Simulation summary

When a boron-for-carbon substitution neighboring a vanadium-for-silicon substitution in 4H-silicon carbide (4H polytype, charge -1, spin 1/2, on the quasi-cubic site of C and the quasi-cubic site of Si, about Cs symmetry, nucleus: Si with 3 C at 1.90 to 1.92 Å and 1 B at 1.92 Å, 3.21 Å from the atom with the most spin, mean of 2 alike) is calculated with r2SCAN on HSE06 geometries (remark: a mean over unlike nuclei or directions; sensitive to the k-mesh), the Voronoi spin population of the atom is 0.009 electrons.
We ran HSE06 on a tantalum-for-hafnium substitution neighboring an interstitial hydrogen atom in monoclinic hafnium dioxide (charge -1, spin 1/2, about C1 symmetry, nucleus: Hf with 7 O at 2.06 to 2.23 Å, 3.95 Å from the atom with the most spin) and found that its Voronoi spin population of the atom is 0.004 electrons and its d-orbital spin population in the atom's PAW sphere is 0.003 electrons.
We ran PBEsol on HSE06 geometries on substitutional tin neighboring an interstitial cobalt atom in diamond cubic silicon [Fd-3m, #227] (charge +1, spin 1, about C2v symmetry, nucleus: Si with 4 Si at 2.35 to 2.36 Å, 4.53 Å from the atom with the most spin, mean of 4 alike) and found that its Voronoi spin population of the atom is 0.015 electrons.
We ran HSE06 on a palladium-for-zirconium substitution in monoclinic zirconium oxide [P2₁/c, #14] (charge +1, spin 1/2, about C1 symmetry, nucleus: Zr with 7 O at 2.04 to 2.30 Å, 4.78 Å from the atom with the most spin) (remark: a lower, rearranged state exists) and found that its Voronoi spin population of the atom is 0.001 electrons.